DFT results

crystal & symmetry & system & theory & remark & result \\
\hline
SnH₂Br₂ & C2/c, no. 15 & - & LDA & doubtful & reciprocal of the direction-averaged inverse hole effective mass 1.714 m_0 \\
Sc₂CF₂ & P-3m1, no. 164 & - & rVV10 & doubtful & reciprocal of the direction-averaged inverse hole effective mass 1.079 m_0 \\
C₆H₁₆O₁₄ & P-1, no. 2 & 2 GPa & r2SCAN+D3(BJ) & - & reciprocal of the direction-averaged inverse hole effective mass 1.813 m_0 \\
C11H17NSe3 & P1 & - & HISS & doubtful & reciprocal of the direction-averaged inverse hole effective mass 5.330 m_0 \\
Rb2LaYO4 & P2/m & - & r2SCAN & - & reciprocal of the direction-averaged inverse hole effective mass 1.147 m_0; modulus of rigidity (Hill average) 43.30 GPa; VRH Young's modulus 109.8 GPa; Poisson's ratio from the Hill-averaged bulk and shear moduli 0.268; longitudinal sound velocity v_l (polycrystalline) 5.119 km s⁻¹ \\
lutetium scandate & R3c, no. 161 & - & optB88-vdW & doubtful & reciprocal of the direction-averaged inverse hole effective mass 1.512 m_0 \\
Au₂CdSiS₃Se & Cm, no. 8 & - & PBEsol & - & reciprocal of the direction-averaged inverse hole effective mass 0.414 m_0; modulus of rigidity (Hill average) 15.14 GPa; VRH Young's modulus 41.15 GPa; median energy of optical transitions 4.141 eV; Poisson's ratio from the Hill-averaged bulk and shear moduli 0.359 \\
K₅AuP₂ & R-3m, no. 166 & - & PBEsol & doubtful & reciprocal of the direction-averaged inverse hole effective mass 2.195 m_0 \\
ordered GeS₀.₂₅Se₀.₇₅ & Pm, no. 6 & - & LDA & - & reciprocal of the direction-averaged inverse hole effective mass 1.477 m_0 \\
FeSbTe & P2₁/c, no. 14 & +0.75% axial strain in the [100] direction & PBEsol & - & reciprocal of the direction-averaged inverse hole effective mass 0.637 m_0; strain energy 0.677 meV/atom; σ (uniaxial, tension positive) 1.497 GPa \\
Rb₂SnCl₄I₂ & I4/mmm, no. 139 & - & OFR2 & - & reciprocal of the direction-averaged inverse hole effective mass 1.096 m_0; median energy of optical transitions 7.626 eV \\
C10H6S2 & P-1 & at 0.5 GPa & LDA & doubtful & reciprocal of the direction-averaged inverse hole effective mass 3.232 m_0 \\
Sr₃HfGeO₇ & I4mm, no. 107 & - & PBEsol & - & reciprocal of the direction-averaged inverse hole effective mass 1.449 m_0 \\
LaTaN₂O & P4mm, no. 99 & - & BEEF-vdW & doubtful & reciprocal of the direction-averaged inverse hole effective mass 1.123 m_0 \\
KGaPbS₄ & I-4, no. 82 & lattice parameters set to KGaSnS₄ values & PBEsol & doubtful & reciprocal of the direction-averaged inverse hole effective mass 1.647 m_0 \\
As₂SO₂ & C2, no. 5 & (001)-plane biaxial strain: +3% & r2SCAN+D3(BJ) & - & reciprocal of the direction-averaged inverse hole effective mass 1.024 m_0; strain energy 7.772 meV/atom; average in-plane stress (tensile positive) 2.200 GPa \\